DFT results

DFT (PBEsol) run on Cs3Ag2 (C2/m), (11-4) surface plane finished: E_surf = 0.15 J/m2
DFT (r2SCAN) run on LaCu2Ga8 (I4/mmm), (100) surface plane finished: E_surf = 0.87 J/m2